Simulation summary

| Compound | System | Functional | Ti displacement from the ideal lattice site [Å] |
|---|---|---|---|
| c-BN | Ti$_\text{B}$, net charge +1 e | r²SCAN | 0.00 |